Computed values

compound	symmetry	system	method	lattice thermal conductivity in its best direction at 300 K by the Boltzmann equation in HSE06 [W/(m K)]	mean lattice thermal conductivity with one isotope of each element at 300 K by the Boltzmann equation in HSE06 [W/(m K)]	share of the heat-carrying phonons' scattering that is by four-phonon collisions at 300 K by the Boltzmann equation in HSE06 [%]	free path beyond which half of the heat is carried at 300 K by the Boltzmann equation in HSE06 [nm]	lattice thermal conductivity along a at 300 K by the Boltzmann equation in HSE06 [W/(m K)]	lattice thermal conductivity along b at 300 K by the Boltzmann equation in HSE06 [W/(m K)]
Y4O4S3	Amm2, no. 38	temperature: 300	hybrid DFT (HSE06)	8.95	6.56	5.8	18.6	7.16	8.95
NaCuO2	Pnnm	temperature: 300	hybrid DFT (HSE06)	32.95	13.80	18.4	14.8	3.18	4.89